DFT results

Crystal & Symmetry & Case & Method & ⟨d(C–S)⟩ over 3 S neighbors of the defect C [angstrom] & Total spin magnetic moment [Bohr magnetons] \\
\hline
tungstenite (WS$_{2}$) & P6$_{3}$/mmc & $\mathrm{C_{S}}$–$\mathrm{Vac_{W}}$ complex, 2H polytype, at the measured lattice, charge 0, C1 symmetry & r2SCAN & 1.798 & 0 \\